Computed values

wurtzite aluminum nitride [P6₃mc, No. 186], vacancy–Si complex (v_Al–Si_Al), charge state 0, C1 symmetry | RPBE at r2SCAN's lattice | bond length Si-N (the shortest at the defect): 1.694 Å